At the transition-state theory on optB88-vdW//r²SCAN+rVV10 (no better than guessing on published processes) level, the initial uptake of tetrakis(ethylmethylamido)hafnium with no inhibitor on wurtzite CoO(0001) with 5.7 bridging OH per nm² (a model of cobalt's native oxide) versus amorphous SiO2 with 4.1 OH per nm² (precursor at 10 Pa) (remark: r2SCAN+rVV10 missed its lab check on sticking probabilities; first steps on ideal surfaces, not a film's selectivity; one patch of a glass that a learned potential made; the slab has a lower form; this approach missed its lab check on selectivity; this method nearly closes the oxide's gap; uptake on SiO2 may be too high) shows a log10 of the uptake rate ratio, surface-oxidized Co versus SiO2, 150 °C of 0.0, a log10 of the uptake rate ratio, surface-oxidized Co versus SiO2, 250 °C of 0.0 and a log10 of the uptake rate ratio, surface-oxidized Co versus SiO2, 350 °C of 0.0.